HSE06 hybrid DFT gives the Asᵢ defect in sellaite (MgF₂) (remark: a lower state may be missing; the carriers may be the host's own; a charge may not be stable; this method missed its lab check) a most positive stable charge of 5 e.

HSE06 (relaxed in HSE06) gives V_O + 1H defect complex in a-InGaZnO₄ (270 K/ps quench) (average over sites, Fermi energy at the conduction band bottom, with respect to ½O₂ and ½H₂) (remark: a learned potential made the glass; not checked against measurements; some of its traps are shallow in r2SCAN, and may ionise in a larger cell) a formation energy of the defect in the -1 charge state of 4.25 eV.

HSE06 on r2SCAN+rVV10 geometries gives B3-type ZnO with Sr at 4.17% cation-site occupancy (relaxed lattice parameters and positions (zero stress), one Zn₄₆Sr₂O₄₈ SQS, no configurational averaging) (remark: this method missed its lab check) a calculated band-gap energy (counting any defect levels) of 2.53 eV.

r2SCAN meta-GGA predicts that the P_O defect in ferroelectric LiNbO₃ has a Bader charge of the P atom in charge state +5 of 2.20 e, a Bader charge of the P atom in charge state +3 of 1.37 e and a Bader charge of the P atom in charge state -1 of -1.01 e.

r2SCAN meta-GGA predicts that an O atom (bonded to 3 In and 1 Zn; 3.29 Å from the defect) at an O vacancy (charge 0; the missing O was bonded to 3 In and 1 Zn; nearest metals Zn at 1.8 Å, In at 2.1 Å, In at 2.6 Å, In at 2.7 Å and Ga at 3.1 Å) in amorphous indium gallium zinc oxide with an atomic ratio of In:Ga:Zn = 4:2:3 (remark: such values missed their lab check; a learned potential made the glass) has a ¹⁷O quadrupole coupling C_Q (eQV_zz/h) of -2.45 MHz and a quadrupolar asymmetry parameter ηQ of 0.87.

r2SCAN+rVV10 predicts that tetragonal (P42/nmc) ZrO2 with Zn on 6.25% of the cation sites and compensating vacancies on 3.12% of the O sites (stress-free, one quasi-random Zr30Zn2O62 cell) has a cell volume per cation of 33.42 Å^3.

harmonic transition-state theory on r2SCAN+rVV10//rev-vdW-DF2 predicts that the dissociation of adsorbed Al(C₂H₅)₃ into adsorbed Al(C₂H₅)₂ and C₂H₅ on Cu-precovered, Al-terminated θ-CuAl₂(001) (21.9 Cu/nm²) (surface cell area 1.46 nm²) (remark: the same calculation in rev-vdW-DF2 missed its lab check on clean surfaces' barriers; the surface itself rearranges; the layer rearranges into a lower form than its reference; an adsorbed state may be short-lived; the layer has a lower arrangement that the search missed; counts from the reactant's rearranged layer; the layer is metastable; may be too fast, as any rise to the separated fragments isn't counted) has a log10(kf/s⁻¹) at 200 °C of 8.8, a log10(kf/s⁻¹) at 300 °C of 9.6 and a log10(kf/s⁻¹) at 400 °C of 10.2.

transition-state theory on rev-vdW-DF2//r2SCAN+rVV10 predicts that the reaction Ru(cymene)(chd) → C16H21Ru* + H* (by C-H scission; Ru(cymene)(chd) = (1,3-cyclohexadiene)(p-cymene)ruthenium) at a full inhibitor layer of acetylacetone (enol) (bound by Hacac → C5H7O2* + ½ H2; 2.5 per nm²) on bare Ru(0001) (1.57 nm² cell, gas at 10 Pa) (remark: not checked against measurements; a by-product's leaving isn't counted; a spectator ligand has slipped on or left its metal; assumes that the H is carried off; other bonds change too; the inhibitors move aside, over an unknown barrier; with estimated vibrations) has a log10 of the net rate per site in s⁻¹ at 150 °C, ignoring competing reactions of -14.3, a log10 of the net rate per site in s⁻¹ at 250 °C, ignoring competing reactions of -12.1 and a log10 of the net rate per site in s⁻¹ at 350 °C, ignoring competing reactions of -10.6.

dielectric-dependent r2SCAN hybrid on r2SCAN geometries predicts that N_i at the 90° Shockley partial in Si (Fd3̄m, no. 227) (Burgers vector 1/6⟨112⟩, line along ⟨110⟩, glide plane (111), core structure: glide set, with the double-period reconstruction, one defect per 15.4 Å of line) (remark: the same calculation in r2SCAN missed its lab check) has an Eb to the dislocation (q = 0, Eb > 0 attractive) of 1.76 eV.

harmonic transition-state theory on r2SCAN+rVV10//rev-vdW-DF2 gives the loss of one H atom from adsorbed SiH₂CH₂CHCH₂ to the Co/Si-terminated CoSi₂(110) surface, leaving SiHCH₂CHCH₂* and H* (remark: the same calculation in rev-vdW-DF2 missed its lab check on barriers; the surface itself rearranges) a log10(k_rev/s⁻¹) at 300 °C, per site at unit coverages of 11.5.

PBE0-D3(BJ)/SMD//B3LYP-D4 predicts that the reaction of H₂O₂ with SiHF₂(OH) in water to give H₂O and SiF₂(OH)₂ (purely implicit solvation in pure water, undissociated molecules at 1 M) (remark: checked against only a few measurements) has a Gibbs free energy of reaction at 25 °C of -438.2 kJ mol⁻¹.

r2SCAN+rVV10 predicts that a 5-atom rhodium nucleus on the clean TaC(100) surface (most stable three-dimensional or standing geometry) has a closest Rh···Rh contact within the cluster of 2.57 angstrom, a closest contact with a surface C atom of 1.92 angstrom, a total Bader charge of the cluster of -1.41 e, a cluster net spin magnetic moment from Hirshfeld analysis of 0.0 Bohr magnetons and a cluster adhesion energy referenced to the unrelaxed gas-phase cluster in its supported shape (positive means bound) of 14.53 eV.

ωB97M-V//ωB97X-D3(BJ) predicts that gaseous InCl(NEt2) (name: chloro(diethylamido)indium) has an In 5s character of the added electron's orbital in the geometry-optimised anion of 42 %, an In 5p character of the added electron's orbital in the geometry-optimised anion of 23 %, a N 2p character of the added electron's orbital in the geometry-optimised anion of 13 %, a Cl 3p character of the added electron's orbital in the geometry-optimised anion of 11 % and a r_rms (added-electron orbital, anion at its optimized geometry) of 2.1 angstrom.

ωB97X-D3(BJ) gives gaseous IrF3(NH2) (name: amidotrifluoroiridium) a maximum Hirshfeld atomic spin population for F of 0.20 and a spin population of the amido fragment from Hirshfeld analysis of 0.47.

HSE06 on r2SCAN geometries predicts that an O atom (bonded to 4 In at 2.10 to 2.25 Å) in amorphous In-Zn oxide (In:Zn = 2:1) (defect-free, quenched sample 1) (remark: such values missed their lab check; a learned potential made the glass) has a ¹⁷O quadrupole coupling C_Q (eQV_zz/h) of 2.46 MHz.

transition-state theory on r2SCAN+rVV10 predicts that the reaction Si-O + NH3 → Si-NH2 + H-O of one molecule with one Si-O bond in amorphous Al2SiO5 (at one 1.61 Å bond picked for a low transition state, with the attacked Si bonded to 4 O, and the leaving O to 1 Si and 1 Al at an angle of 122° to the bond) (remark: not checked against measurements; a learned potential made the glass; other bonds change too; may be several orders of magnitude too high; the search is unsure in glasses with a metal; rough, as the saddle's unstable mode wasn't resolved; the attacked bond doesn't fully break; no tunnelling or back reaction) has a log₁₀ k_eff (effective rate per bond in s⁻¹, equilibrium with 1 bar gas, 25 °C) of -7.4.